clean W(110) surface, reaction [C5H14NSi]* + Ru(EtCp)2 → EtCp* + [C5H14NSi]Ru(EtCp)* (Ru(EtCp)2 = bis(ethylcyclopentadienyl)ruthenium) at a full inhibitor layer of (dimethylamino)trimethylsilane (bound by SiMe3(NMe2) → SiC5H14N* + ½ H2; 2.0 per nm²), 1.48 nm² cell, gas at 10 Pa; transition-state theory on optB88-vdW//r2SCAN+rVV10 (remark: not checked against measurements; from a constrained structure, not a true saddle; with estimated vibrations); base-10 logarithm of the unimolecular rate constant from the adsorbed state in s⁻¹ at 250 °C: -35.1
one Ti atom on free-standing pristine monolayer 1H-WSe2, at 6% biaxial tension, at its deepest site; r2SCAN+rVV10; distance from the sheet's mid-plane: 0.00 Å; Bader charge of Ti: 1.42 e; Hirshfeld moment on Ti: 0.16 μ_B; net magnetic moment (spin): 0 μ_B; minimum Ti–Se distance: 2.54 Å; minimum Ti–W distance: 2.61 Å
amorphous In-Ga-Zn-O (In:Ga:Zn = 10:1:1), Ga atom (bonded to 5 O; 3.41 Å from the defect) at interstitial H (charge -1; as H on metal; nearest metals In at 2.0 Å, In at 2.0 Å, In at 2.5 Å, In at 3.0 Å and Zn at 3.1 Å); LAK on r2SCAN geometries (remark: such values missed their lab check; a learned potential made the glass; usually not the lowest form at this charge); ⁷¹Ga QCC (C_Q): 12.6 MHz
SiH2F2* on Si-terminated t-WSi2(112); detailed balance with unit sticking on rev-vdW-DF2 (remark: this method missed its lab check on binding energies); log10 of the desorption rate constant in s⁻¹ at 200 °C: 12.9; log10 of the desorption rate constant in s⁻¹ at 300 °C: 13.2; log10 of the desorption rate constant in s⁻¹ at 400 °C: 13.3
C (Fd-3m), Ni on C's site, net spin 1 μB at charge +1 and 2 μB at charge 0; DD-r2SCAN (remark: the spin is unsure; such values missed their lab check); vertical photoluminescence energy for electron capture at charge +1: 3.88 eV; vertical optical ionization energy, electron to the conduction band, initial charge state 0: 4.31 eV; Eem^vert (h⁺ capture, initial q = 0): 1.28 eV; vertical hole photoionization energy of the defect in charge state +1: 1.70 eV
clean amorphous InGaZnO4 surface, etch step CF4(g) → CF3 (on 1 O) + F (on 1 Ga and 1 Zn) (CF4 breaking its C-F bond), 1.16 nm² cell; r2SCAN+rVV10 (remark: one patch of a glass that a learned potential made); fluorine–carbon separation in the transition state for the bond that breaks: 1.99 Å; lower bound for the imaginary wavenumber at the transition state: 306 cm⁻¹
the second intermediate in the aqueous cleavage of the Si-O bond of Si(OH)2F-OSiH3 (a cluster model of SiO2) by HF with H3PO4, 3 further explicit waters, etchant at 1 mol/L, its parts already together, associative path; at this point: adduct; B3LYP-D4/C-PCM; silicon–oxygen separation along the bond to the leaving group: 1.919 Å
gaseous Si(NHtBu)2, name: bis(tert-butylamido)silicon; ωB97X-D3(BJ); Hirshfeld atomic charge of Si: 0.16 e; Hirshfeld charge on each tert-butylamido ligand: -0.08 e
vacancy on an inner site of N in free-standing monolayer WSi2N4; r2SCAN+rVV10 (remark: not checked against measurements); neutral defect formation energy referenced to N2 gas: 4.85 eV
a-Al2O3, reaction Al-O + H2S → Al-SH + H-O of one molecule with one Al-O bond, mean over 2 typical bonds; r2SCAN+rVV10 (remark: barely checked against measurements; a learned potential made the glass; probably about 0.2 eV too low, to judge by coupled cluster on molecules; the search is unsure in glasses with a metal; many such bonds gave no path; the molecule may have easier ways to react; at some sites the attacked bond doesn't fully break; at some sites it includes a lasting rearrangement of the glass); transition-state energy relative to the gas-phase molecule and pristine glass: 4.32 eV
the reaction MoOCl4* → MoCl4* + O* on Mo(321) precovered with 10.8 H per nm², 1.11 nm² cell; optB88-vdW//rev-vdW-DF2 (remark: the same calculation in rev-vdW-DF2 missed its lab check on clean surfaces' barriers; the barrier may be too high, as the path starts above the reactants' lowest state; the layer rearranges into a higher form than its reference, and a lower one may exist; the clean surface's value is doubtful; further bonds break past the saddle); transition-state energy relative to that on the clean surface, both referenced to the gas phase: 1.91 eV
reaction AlH(N(CH3)3)* → Al(N(CH3)3)* + H* on Al-terminated RuAl(100); rev-vdW-DF2; transition-state Al–H bond length for the bond being broken: 3.29 Å; magnitude of the imaginary frequency at the transition state in the rigid-slab approximation: 386 cm⁻¹; Q_ads^TS (Bader, net): -0.94 e; change in forward activation energy on including zero-point energy: -0.09 eV
AlN constrained to the flat-layered hexagonal structure with Y (16.7% of total cations) progressively filling consecutive cation layers stacked along [0001], stress-free, Al40Y8N48 cell; HSE06 on r2SCAN+rVV10 geometries (remark: this method missed its lab check); calculated band gap (counting any defect levels): 3.65 eV
H-covered Si(001)-2×1 with unrebonded SB steps, reaction AsH3(g) + H* → AsH2* + H2(g) (exchange with a surface group; the two bonds swap partners) at a surface Si atom at a step's edge, 4.73 nm² cell; HSE06-D3(BJ)//r2SCAN+rVV10 (remark: not checked against measurements); activation barrier relative to the adsorbed state: 2.07 eV; TS energy vs. separated reactants: 1.74 eV; Ea,rev (from adsorbed products): 2.23 eV; ΔE‡_overall, largest rise from any state to a subsequent one, desorption step included: 2.07 eV
polar orthorhombic (Pca21) Hf0.5Zr0.5O2 with Sn on 6.25% of the cation sites, (001) film at +2% biaxial strain, one quasi-random Hf15Zr15Sn2O64 cell, single domain, axis 1 the long one and 3 along the polarization as counted from fluorite; r2SCAN+rVV10 (remark: not checked against measurements); effective thin-film piezoelectric coefficient d33,f (substrate-clamped, along the surface normal): -6.94 pm/V
N on O's site with added H near the interface of amorphous SiO2 on amorphous InGaZnO4 (model 2), 1.5 Å into the amorphous InGaZnO4 from interface 1; HSE06 (remark: one site in one model; the passivant doesn't stay bonded at the defect; its depth differs with its charge); net spin magnetic moment in charge state +3: 1 μ_B; largest Hirshfeld atomic magnetic moment, on N, in charge state +3: 0.61 μ_B
amorphous In2O3, O atom (bonded to 4 In; 3.11 Å from the defect) at an O vacancy holding one H (charge -1; as H on metal; the missing O was bonded to 3 In; nearest metals In at 2.1 Å, In at 2.4 Å, In at 2.5 Å, In at 3.2 Å and In at 3.6 Å); r2SCAN (remark: such values missed their lab check; a learned potential made the glass; it may ionize in a larger cell; metals trap two of the electrons, and in HSE06 such forms are almost never as stable as charge +1; includes a lasting rearrangement of the glass; the sign means little, as η is near 1); ¹⁷O quadrupolar coupling constant C_Q: 1.56 MHz; η (EFG): 0.94
pristine rutile TiO2(110), ligand transfer O* + NbF5 → O-NbF4* + F*, which hands F to a top Ti atom (originally bonded to 5 O), 1.15 nm² cell; r2SCAN+rVV10 (remark: not checked against measurements; sensitive to the slab's thickness); adsorption energy of the unreacted molecule (negative = exothermic): -2.08 eV; reaction energy ΔEr from the isolated reactants to the product: -2.12 eV; best-site reaction energy, ΔEr, with the separated reactants as the zero of energy: -2.94 eV
beta-silicon nitride, vacancy on the Si sublattice, charge -1, spin 1/2, about C1 symmetry, nucleus: N with 2 Si at 1.63 Å, 3.18 Å from the atom with the most spin; r2SCAN on HSE06 geometries (remark: in a test radical the isotropic part was over 25% off the all-electron value); isotropic part of the nitrogen-14 hyperfine tensor: 10.5 MHz; b(¹⁴N) in A∥ = a + 2b: 2.39 MHz
gaseous SiMe(OMe)2, name: dimethoxo(methyl)silicon; ωB97M-V without VV10//ωB97X-D3(BJ) (remark: not checked against measurements); mean static electronic polarisability: 11.7 Å^3
ruthenium(20-23) surface (P6_3/mmc), unreconstructed, terrace ending in a close pair of planes, vicinal to (10-11), lowest-energy edge termination in PBEsol, whose least coordinated atom is Ru with 7 neighbours; LDA on rescaled PBEsol geometries (remark: not checked against measurements); surface energy σ: 3.69 J/m2
amorphous In-Ga-Zn-O (In:Ga:Zn = 3:1:1), 98 O atoms, defect-free, quenched sample 4; r2SCAN (remark: not checked against measurements; a learned potential made the glass); initial-state O 1s BE shift vs. the overall O mean, averaged over the 11 atoms with 3 In and 1 Ga nearest neighbors: 0.24 eV; initial-state O 1s BE shift vs. the overall O mean, averaged over the 12 atoms with 3 In and 1 Zn nearest neighbors: 0.05 eV; average initial-state O 1s binding energy shift of the 12 atoms coordinated by 4 In, relative to the average over all O atoms: 0.00 eV; site-averaged initial-state O 1s core-electron binding energy (CEBE) shift in the 1 In + 1 Ga + 1 Zn coordination environment (3 sites, zero at the mean of all O): -0.15 eV
clean germanium (001) surface with a 2×1 reconstruction, reaction Sn (second layer) + Ge (top layer) → Sn (top layer) + Ge (second layer) (direct exchange between the top two layers; the two bonded atoms swap places directly, with no adatom or vacancy to help), 2.56 nm² cell; transition-state theory on rev-vdW-DF2//r2SCAN+rVV10 (remark: not checked against measurements; a bare dimer is flat rather than buckled in some state; a structure isn't fully relaxed; its electronic state is in doubt); log₁₀ of the first-order rate constant for barrier crossing at 300 °C, in s⁻¹: 4.8; log₁₀ of the first-order rate constant for barrier crossing at 400 °C, in s⁻¹: 6.1; log₁₀ of the first-order rate constant for barrier crossing at 500 °C, in s⁻¹: 7.0
reaction Ir(C2H4)2(acac)(g) + 3/2 HCHO(g) → Ir(s) + 7/2 C2H4(g) + 7/2 CO(g) + 2 H2(g), acac: acetylacetonate; rev-vdW-DF2 (remark: this method missed its lab check, putting depositions too far uphill); ΔEel for the reaction: 3.85 eV; Gibbs free energy of reaction at 200 °C and 1 bar partial pressure of each gas: -1.48 eV; Gibbs free energy of reaction at 300 °C and 1 bar partial pressure of each gas: -2.44 eV; Gibbs free energy of reaction at 400 °C and 1 bar partial pressure of each gas: -3.40 eV
Ta in place of Hf paired with N in place of O at the 180° domain wall on (010) in polar orthorhombic (Pca21) HfO2, with the tetragonal pattern kept and the polar layers in register, charge 0, defect at (0, 0, 0) and (0.25, -0.25, 0.25) of the non-polar parent's cell, 3-fold O site, one defect per 53 Å² of wall; LDA on r2SCAN+rVV10 geometries (remark: not checked against measurements); defect–wall interaction energy, with attraction counted as positive: 0.108 eV; defect energy offset between the two domains, magnitude: 0.474 eV
In2O3 (Ia-3) with Nb on 3.12% of the In sites (9.5×10²⁰ cm⁻³), periodic array of neutral dopants, site beside 6 O, at the undoped r2SCAN lattice, site symmetry 2, no spin-orbit coupling; r2SCAN (remark: the same calculation in HSE06 missed its lab check; another form is close in energy, and other methods may prefer it; the mass is rough, as the band is strongly mixed); electron optical effective mass: 0.621 m₀; unscreened plasma frequency: 2.06 eV
I-covered Pt(111) at a coverage of 3.7 I atoms/nm², starting from the clean surface, removal of one surface atom as PtI2(g), 0.80 nm² cell; r2SCAN+rVV10 (remark: not checked against measurements; an upper bound); removal energy at the easiest site found, with any ligands taken from the surface: 6.59 eV
gas-phase ion-pair dissociation e⁻ + InHI2 → InI2⁺ + H⁻ + e⁻; ωB97M-V//ωB97X-D3(BJ) (remark: not checked against measurements); thermochemical threshold Eth(0 K): 9.35 eV
a-GaZnO (Ga:Zn = 1:2), Zn atom (bonded to 3 O; 2.13 Å from the defect) at an O vacancy (charge +2; the missing O was bonded to 1 Ga and 2 Zn; nearest metals Zn at 2.1 Å, Ga at 2.5 Å, Zn at 2.5 Å, Ga at 2.6 Å and Ga at 3.7 Å); r2SCAN (remark: such values missed their lab check; a learned potential made the glass); ⁶⁷Zn quadrupolar coupling constant C_Q: 54.4 MHz; η (EFG): 0.60
InP (110) surface, bare before adsorption, with 2.7 × 10¹⁴ Cl atoms/cm² adsorbed, reaction Cl(g) → Cl(surface), 1.47 nm² cell; RPBE//r2SCAN+rVV10 (remark: r2SCAN+rVV10 missed its lab check on metals; a rebuilt layer, which a real surface needn't reach); integral reaction energy at this coverage, averaged from zero coverage: -2.74 eV
bare C54-TiSi2(001) slab, reaction Hf(NMe2)4 → Hf(NMe2)3* + NMe2* (Hf(NMe2)4 = tetrakis(dimethylamido)hafnium) at a full inhibitor layer of pyridine (bound by pyridine → C5H4N* + H*; 3.8 per nm²), 1.57 nm² cell; r2SCAN+rVV10 (remark: not checked against measurements; the inhibitors move aside, over an unknown barrier; the slab has a lower form); reaction energy to the adsorbed products, relative to the separated reactants: 0.90 eV
adsorbed H2S on α-quartz SiO2(0001) carrying 9.7 F per square nanometre, coverage 0.70 per nm², intact; RPA@PBEsol//r2SCAN+rVV10 (remark: not checked against measurements); adsorption energy E_ads (negative = exothermic): -0.13 eV